First-principles data

CH3_ads on molybdenum (110) | r2SCAN+rVV10//rev-vdW-DF2 (remark: the same calculation in rev-vdW-DF2 missed its lab check on binding energies) | Gibbs adsorption energy within the harmonic approximation at 200 °C and 10 Pa -1.42 eV | Gibbs adsorption energy within the harmonic approximation at 300 °C and 10 Pa -1.17 eV | Gibbs adsorption energy within the harmonic approximation at 400 °C and 10 Pa -0.92 eV
a-SiO2 with a surface OH coverage of 4.1 per nm², reaction O-H* + MoCl5 → O-MoCl4* + HCl at a full inhibitor layer of (tert-butyl)(dimethylamino)dimethylsilane (bound by SiMe2(tBu)(NMe2) + H* → SiC6H15* + C2H7N; 2.1 per nm²), less one molecule per cell,, 1.45 nm² cell | rev-vdW-DF2//r2SCAN+rVV10 (remark: not checked against measurements; one patch of a glass that a learned potential made; the slab has a lower form) | TS energy relative to separated reactants 0.27 eV | activation barrier from the adsorbed state 0.86 eV | ΔE‡ shift of the TS level by the inhibitor (inhibited − uninhibited, best site on each) 0.58 eV | energy of the adsorbed products relative to the separated reactants -0.29 eV | energy of the separated products relative to the separated reactants 0.19 eV
a-InGaZnO4 (cooling rate 270 K/ps), O atom (bonded to 2 In and 2 Zn at 1.98 to 2.26 Å), defect-free, quenched sample 2 | r2SCAN meta-GGA (remark: such values missed their lab check; a learned potential made the glass) | nuclear quadrupole coupling constant C_Q of ¹⁷O 3.44 MHz | electric field gradient asymmetry parameter 0.66
the gas-phase reaction InH2Br → InHBr + H | PBE0-D3(BJ) (remark: not checked against measurements) | DH_298 (bond dissociation enthalpy) 274.5 kJ mol⁻¹ | entropy of reaction at 298 K and 1 bar 119 J/(mol K)
clean TiN(100) surface, reaction RuCp2 → C10H9Ru* + H* (by C-H scission, on the surface's metal atoms; RuCp2 = bis(cyclopentadienyl)ruthenium) at a full inhibitor layer of butylphosphonic acid (bound by BuPO3H2 → PC4H10O3* + ½ H2; 5.6 per nm²), less one molecule per cell,, 1.78 nm² cell, gas at 10 Pa | transition-state theory on optB88-vdW//r2SCAN+rVV10 (remark: not checked against measurements; from a constrained structure, not a true saddle; with estimated vibrations) | decadic logarithm of the rate coefficient in s⁻¹ for reaction out of the adsorbed state at 250 °C -38.2
zincblende CdS, O interstitial defect | G0W0 from r2SCAN + r2SCAN relaxation energies (remark: a lower state may be missing; not converged with the cell's size; not checked against measurements) | transition level ε(+/0) measured from the VBM 0.79 eV
amorphous oxide with a metal composition of In:Ga:Zn = 1:1:2, O atom (neighbours Zn at 2.00 Å (which has 4 O), In at 2.17 Å (5 O), In at 2.27 Å (5 O), In at 2.28 Å (5 O); 2.82 Å from the defect) at an O vacancy (charge +2; the missing O was bonded to 1 In, 1 Ga and 2 Zn; nearest metals Zn at 1.8 Å, In at 2.3 Å, Zn at 2.5 Å, Zn at 3.0 Å and Ga at 3.1 Å) | LAK on r2SCAN geometries (remark: such values missed their lab check; a learned potential made the glass; includes a lasting rearrangement of the glass) | nuclear quadrupole coupling constant C_Q of ¹⁷O -2.62 MHz | electric field gradient asymmetry parameter 0.83
gas-phase reaction Ni(EtCp)2 + HF → Ni(EtCp)F + EtCpH | ωB97M(2)//PBE0-D3(BJ) (remark: not checked against measurements) | reaction enthalpy change, ΔH_rxn (298 K) 93.3 kJ mol⁻¹
regular Si-O bond near the interface of HfO2/SiO2 on Si0.75Ge0.25(001) strained to Si, 0.5 Å into the amorphous SiO2 from interface 1, the upper (001) face of Si0.75Ge0.25 against SiO2, total charge 0, reaction: Si-O + NH3 → Si-NH2 + H-O | RPBE (remark: one path at one site in one model; not checked against measurements) | forward energy barrier 3.35 eV
[Rh(cyclo-CCHCHCHCH)(CH2CHCHCH2)] adsorbed on the (111) surface of rhodium | rev-vdW-DF2 (remark: this method missed its lab check) | formation energy E_f with respect to solid rhodium and gaseous CH4 and H2 7.72 eV
ZrO2 [Pca21], Er on the Zr site | r2SCAN meta-GGA | Bader charge on Er for defect charge state q = +1 2.19 e | Bader charge on Er for defect charge state q = -1 2.21 e
bixbyite In2O3 [Ia-3], Cu on the In site, charge 0, spin 1, on the In site with 6 O at a mean 2.18 Å, about S6 symmetry, nucleus: O with 1 Cu at 2.06 Å and 3 In at 2.16 to 2.22 Å, 2.06 Å from the atom with the most spin, mean of 6 alike | HSE06 hybrid DFT | l = 1 component of the spin population in the atom's PAW sphere 0.131 electrons
OsAl [Pm-3m], Al vacancy | r2SCAN meta-GGA (remark: not checked against measurements; its lowest form is Os vacancy plus Os on Al's site; uses lower magnetic states in which it wasn't relaxed) | E_bind for Os vacancy and Os on Al's site (energy released on pairing) 0.33 eV
gas-phase ligand-exchange reaction SiHCl3 + AlI3 → SiCl3I + AlHI2 | ωB97M-V//ωB97X-D3(BJ) (remark: not checked against measurements) | enthalpy change from reactants to products at 298 K 69.3 kJ mol⁻¹ | ΔG of reaction at 100 °C and 1 bar 66.0 kJ mol⁻¹ | ΔG of reaction at 200 °C and 1 bar 64.7 kJ mol⁻¹ | ΔG of reaction at 300 °C and 1 bar 63.3 kJ mol⁻¹ | ΔG of reaction at 400 °C and 1 bar 61.8 kJ mol⁻¹
NbBe2 [Fd-3m], r2SCAN structure | HSE06 + Boltzmann transport with a constant mean free path (remark: the same calculation in r2SCAN missed its lab check) | single-band carrier concentration at 295 K from the absolute value of the mean RH 2.63 ×10²² cm⁻³ | μH/λ at 295 K (mean free path λ in nm) 1.21 cm2/V·s
reaction Ru(Me-amd)2(CO)2* + O* → Ru(Me-amd)2(CO)* + CO2* on Ru(10-11), Me-amd: N,N'-dimethylacetamidinate | r2SCAN+rVV10//rev-vdW-DF2 (remark: the same calculation in rev-vdW-DF2 missed its lab check; only an estimate, as no saddle converged) | activation energy relative to the separately adsorbed reactants 1.81 eV